Formula  Space group  System  Method  Cell volume per atom [Å³ per atom]
NbV₂O₆  #29  -  r2SCAN+U  10.6
SrTiNb₂N₅  #14  -  r2SCAN  13.2
Cr3SnN  P-4m2  -  r2SCAN  13.9
Ti₈Si  #65  -  r2SCAN  16.9
TeS2  P21212  -  r2SCAN+rVV10  27.3
MnBeSi  #11  -  r2SCAN  10.7
LaYTiO₅  #14  -  r2SCAN  14.2
Ba₅TbTe₃  #139  -  r2SCAN  48.3
V₂MoO₇  #14  -  r2SCAN+U+rVV10  10.7
Y₃AlSb₄  #156  -  r2SCAN+rVV10  29.5
KTlBr₄  #19  -  r2SCAN+rVV10  33.0
NiPd2Cu5  I4/mmm  -  r2SCAN  12.2
Ta₄B₃  #63  spin polarisation off  r2SCAN  12.3
FeV3S4Cl4  Cc  -  r2SCAN+rVV10  19.8
Sb₄Se₅S  #164  -  r2SCAN+rVV10  26.8
Ba₃Sb₂P₄  #14  -  r2SCAN  30.9